DFT results

[r2SCAN+rVV10] hydroxylated α-Al2O3(0001) with 5.1 terminal and 5.1 bridging OH per nm², reaction O-H* + ZnEt2 → O-ZnEt* + C2H6 (first ligand exchange), computational cell spanning 1.37 nm^2: final length of the Zn-O bond formed in the reaction = 1.97 Å
[HSE06 ΔSCF on r2SCAN+rVV10 geometries] amorphous HfO2 with 6.7 F per nm², O atom (bonded to C, and to Hf of the surface) of intact adsorbed CO2, coverage 0.84 per nm² (remark: not checked against measurements; one small patch, and a learned potential made the glass; the surface is metastable, as it has a lower form; a bond of the surface opens): O 1s core-level shift (CLS) from the line of O bound to C in gas-phase CO2 = -0.07 eV
[r2SCAN with HSE06 band edges] ordered Ga0.875Al0.125As in F-43m, ruthenium substitutional on aluminum, atomically ordered alloy, growth limit most favourable to defect formation, ruthenium and aluminum chemical potentials of -0.6 and -0.88 eV, respectively, measured from the elements (remark: not checked against measurements): E_f(q = +1, E_F = E_VBM) = 1.61 eV, E_f(q = 0, E_F = E_VBM) = 2.33 eV, E_f(q = -1, E_F = E_VBM) = 3.64 eV, formation energy with the Fermi level at midgap = 2.33 eV
[rev-vdW-DF2] CH3 on the (111) surface of iridium precovered with 7.8 CO species per nm², periodic surface cell of 1.03 square nanometres (remark: this method missed its lab check on clean surfaces; the layer rearranges into a higher form than its reference, and a lower one may exist): adsorption energy E_ads (negative = bound) = -1.79 eV, weakening of adsorption relative to the clean surface (positive if weaker) = 0.43 eV
[r2SCAN on HSE06 geometries] HfSiO4 in I41/amd, defect pair of a silicon-on-hafnium antisite defect and a silicon-on-hafnium antisite defect, charge +2, spin 1, about C1 symmetry, nucleus: O with 1 Si at 1.63 Å and 2 Hf at 2.12 to 2.33 Å, 4.45 Å from the atom with the most spin (remark: in a test radical the isotropic part was over 25% off the all-electron value): isotropic hyperfine parameter a for ¹⁷O = -6.91 MHz, anisotropic part b of the ¹⁷O hyperfine interaction (A∥ = a_iso + 2b) = -6.09 MHz
[r2SCAN on HSE06 geometries] 4H-SiC, platinum substitutional on silicon, 4H polytype, charge +1, spin 1/2, on the hexagonal site of Si, about Cs symmetry, nucleus: Si with 4 C at 1.86 to 1.88 Å, 3.15 Å from the atom with the most spin (remark: the isotropic part lacks core polarization): Fermi-contact hyperfine coupling a for silicon-29 = 12.8 MHz, ²⁹Si anisotropic HFCC A_aniso (A∥ = A_iso + 2A_aniso) = -0.72 MHz
[HSE06] bixbyite Y2O3, defect pair of an aluminum substitutional on yttrium and the oxygen self-interstitial, charge +1, spin 1/2, on the Y site with 6 O at a mean 2.28 Å, about C1 symmetry, nucleus: O with 1 O at 1.44 Å, 1 Al at 1.92 Å and 2 Y at 2.51 to 2.67 Å, part of the defect, 2.52 Å from the atom with the most spin (remark: this charge is never the stable one): ¹⁷O A-tensor eigenvalue of smallest magnitude = -1.46 MHz, ¹⁷O HFC principal value A_ii (second largest in magnitude) = -2.18 MHz, oxygen-17 hyperfine interaction tensor eigenvalue farthest from zero = -67.8 MHz, A_iso^core(¹⁷O) = 18.9 MHz
[HSE06] wurtzite ZnO in P63mc, Ag on Zn's site next to N on O's site, charge +1, spin 1/2, about Cs symmetry, nucleus: Zn with 4 O at 1.92 to 2.10 Å, 2.83 Å from the atom with the most spin, mean of 2 alike (remark: this charge is never the stable one; the ground state is unsure): zinc-67 nuclear quadrupole coupling constant (NQCC) = 37.7 MHz, electric field gradient asymmetry parameter = 0.19, Voronoi spin population of the atom = 0.013 electrons, N_s↑ − N_s↓ in the atom's PAW sphere = 0.002 electrons, p contribution to the site's PAW-sphere spin magnetisation = 0.006 electrons, integrated d spin density inside the atomic PAW sphere = 0.006 electrons
[r²SCAN] wurtzite AlN in P63mc, Hf on Al's site next to Zn on Al's site, in its lowest form at each charge (remark: not checked against measurements): charge-state -1 relaxation volume, Fermi level pinned to the valence band edge = 13.0 Å^3, relaxation volume (charge state -1, electron reservoir at the CBM) = 6.2 Å^3, dE_f/dε_∥ ((001) biaxial strain, tension positive, charge state -1, E_F = E_VBM) = -388 meV/%, dE_f/dε for uniaxial stress ∥ [100] (ε > 0 in tension, q = -1, E_F = E_VBM, min. over orientations) = -139 meV/%, max. dE_f/dε over orientations (uniaxial stress ∥ [100], tensile ε > 0, q = -1, E_F = E_VBM) = -136 meV/%
[HSE06 on r2SCAN geometries] amorphous ternary oxide containing gallium and zinc in a mole ratio of 2 to 1, O atom (bonded to 2 Ga and 1 Zn at 1.82 to 1.96 Å), pristine, quenched model 3 (remark: such values missed their lab check; a learned potential made the glass): NQCC C_Q for ¹⁷O = 6.03 MHz
[transition-state theory on RPBE//r2SCAN+rVV10] adsorbate-free Co(0001), reaction OMe* + H* → MeOH (ligand's removal by adsorbed hydrogen; following MeOH → OMe* + H*), 0.84 nm² simulation cell (remark: not checked against measurements; this method's largest rise lies between other states): log k (base 10, s⁻¹) relative to the beginning of the reaction pathway, T = 100 °C = -3.6, log k (base 10, s⁻¹) relative to the beginning of the reaction pathway, T = 200 °C = 0.1, log k (base 10, s⁻¹) relative to the beginning of the reaction pathway, T = 300 °C = 2.6, log k (base 10, s⁻¹) relative to the beginning of the reaction pathway, T = 400 °C = 4.3
[LAK on r2SCAN geometries] amorphous ternary oxide containing indium and gallium in a mole ratio of 1 to 1, O atom (neighbours Ga at 1.87 Å (which has 5 O), Ga at 2.11 Å (3 O), In at 2.23 Å (6 O), In at 2.30 Å (5 O); 2.84 Å from the defect) at an O vacancy holding one H (charge -1; as H on metal; the missing O was bonded to 3 In and 1 Ga; nearest metals Ga at 1.9 Å, In at 2.4 Å, In at 2.6 Å, In at 2.7 Å and In at 3.1 Å) (remark: such values missed their lab check; a learned potential made the glass; it may ionize in a larger cell; metals trap two of the electrons, and in HSE06 such forms are almost never as stable as charge +1; includes a lasting rearrangement of the glass): NQCC C_Q for ¹⁷O = 1.99 MHz, quadrupolar asymmetry parameter η_Q = 0.63